First-principles data

| Formula | Symmetry | System | Method | Remark | Formation energy [eV] |
|---|---|---|---|---|---|
| Hf3ZrO8 | P-4m2 | neutral Zr interstitial, 48-atom cell, from the pure elements | MACE-MPA-0 (machine-learned potential) | - | 2.63 |
| sulvanite copper niobium sulfide | P-43m, cubic | neutral Nb_Cu, pure-element reservoirs, 32-atom supercell | GGA-PBE | doubtful: it includes the strain energy of another functional's geometry | 1.09 |
| LaFe4P12 | Im-3 | neutral P vacancy, 34-atom cell, from the pure elements | revTPSS | doubtful: it includes the strain energy of another functional's geometry | 3.37 |
| InGaNAs | R3m | neutral N vacancy, 28-atom cell, from the pure elements | GGA-PBE | - | 0.94 |
| GeSiCSn | P3m1, trigonal | neutral Sn_Ge, pure-element reservoirs, 36-atom supercell | PET-OMAD-S (machine-learned potential) | - | 0.90 |
| AlIn5P2As3Sb | P1 | neutral P vacancy (next to 4 In), 36-atom cell, from the pure elements | PET-OMat-S (machine-learned potential) | - | 2.09 |
| AlGaIn2N4 | P3m1, trigonal | neutral Al_Ga, pure-element reservoirs, 32-atom supercell | r²SCAN | - | -1.80 |
| Al6As3SbP2 | Cm, monoclinic | neutral V_Al (site 1 of 4), pure-element reservoirs, 36-atom supercell | GGA-PBE | doubtful: it includes the strain energy of another functional's geometry | 4.05 |
| ordered Ga0.5Al0.5As | P3m1, trigonal | neutral V_As (next to 1 Al and 3 Ga), +2.4% biaxial (0001) strain, 32-atom supercell, elemental reference states | LAK | doubtful: it includes the strain energy of another functional's geometry | 3.67 |
| zinc-blende AlAs | F-43m | neutral Al vacancy, 54-atom cell, Al-rich | DFT-LDA | doubtful: it includes the strain energy of another functional's geometry | 4.22 |
| InGaS2 | - | neutral Ga vacancy in a sheet, 36-atom cell, from the pure elements | MACE-MPA-0 (machine-learned potential) | - | 2.14 |
| Cu2O | Pn-3m | neutral Cu vacancy, 24-atom cell, O-rich | GGA-PBE | - | -0.13 |
| cubic perovskite MoBaO3 | Pm-3m, cubic | neutral V_Ba, pure-element reservoirs, 40-atom supercell | rSCAN | doubtful: it includes the strain energy of another functional's geometry | 4.06 |
| Ge2As2Te5 | P-3m1, trigonal | neutral V_Ge, pure-element reservoirs, 36-atom supercell | DFT-LDA | doubtful: it includes the strain energy of another functional's geometry | 0.79 |
| AlBN2 | P3m1, trigonal | neutral H_i, -1% biaxial (0001) strain, 36-atom supercell, elemental reference states | GGA-PBE | doubtful: it includes the strain energy of another functional's geometry | 2.12 |
| MoZrN2 | P-6m2, hexagonal | neutral V_Mo, pure-element reservoirs, 32-atom supercell | r²SCAN | - | -0.29 |
| ordered Si0.5Ge0.5 | Cm, monoclinic | neutral H_i, Ge-rich environment, 32 atoms per supercell | GGA-PBEsol | - | 1.43 |
| Cs6Cl5Br | Cmmm | neutral Cl vacancy (site 1 of 3), 24-atom cell, from the pure elements | PBE+D3(BJ) | doubtful: it includes the strain energy of another functional's geometry | 4.70 |
| Cu3YTe3 | R-3, rhombohedral | neutral V_Cu, pure-element reservoirs, 28-atom supercell | PET-OMat-S (machine-learned potential) | - | -0.20 |
| Mo2WNbS8 | P3m1, trigonal | neutral V_S (site 5 of 8), pure-element reservoirs, 36-atom supercell | PBE+D3(BJ) | - | 3.38 |
| ThSbSe | P4/nmm, tetragonal | neutral V_Se, pure-element reservoirs, 24-atom supercell | DFT-LDA | doubtful: it includes the strain energy of another functional's geometry | 4.47 |
| ordered Ta0.25Nb0.75O2 | Cmmm, orthorhombic | neutral V_Nb (site 2 of 2), pure-element reservoirs, 24-atom supercell | r²SCAN | - | 0.94 |
| TiPtSi | F-43m | neutral Li interstitial, 24-atom cell, from the pure elements | r²SCAN | doubtful: it includes the strain energy of another functional's geometry | 0.35 |
| wurtzite magnesium monoxide | - | neutral O_i, Mg-rich environment, 36 atoms per supercell | GGA-PBE | - | 6.75 |